Calculated properties

| formula | space group | expt. | method | result |
|---|---|---|---|---|
| Na3YBr6 | P-31m | - | PBE | volumetric mass density 3.02 g/cm^3; ΔE vs. competing phases 0 meV per atom; cohesion energy 3.29 eV per atom |
| orthorhombic Ir2NdB2 | Fddd, no. 70 | - | PBE | volumetric mass density 12.03 g/cm^3; total density of states (TDOS) at EF 0.44 per eV per atom |
| defect chalcopyrite mercury gallium selenide | - | density = 6.18 g/cm³ (defect chalcopyrite) | r2SCAN | volumetric mass density 5.95 g/cm^3; ΔE vs. competing phases -31 meV per atom; cohesion energy 2.93 eV per atom |
| monoclinic NiCs3O4 | P2_1/m, no. 11 | - | r2SCAN+rVV10 | maximum local magnetic moment 2.10 Bohr magnetons; magnetization 0.00 T; FM stabilisation energy against the most favourable competing order -6.5 meV per magnetic atom |